DFT results

rev-vdW-DF2 run on solid Sn(iPr-amd)2, molecular crystal, space group Pbca, Z = 8 finished: ⟨Sn–N⟩ = 2.324 Å, intermolecular d_min(H···H) = 2.12 Å, min. intermol. C-H dist. = 2.79 Å, intermolecular d_min(C···C) = 3.40 Å, min. intermol. Sn-C dist. = 3.99 Å